Calculated properties

Q: What does r2SCAN+D3(BJ) give for Te<sub>2</sub>O<sub>3</sub>F<sub>2</sub> (P-1) (+3.6% [100] uniaxial strain)?
A: The median of the energy distribution of optical transitions is 7.400 eV, the strain energy E<sub>s</sub> is 1.332 meV atom⁻¹ and the tension-positive uniaxial stress is 1.032 GPa.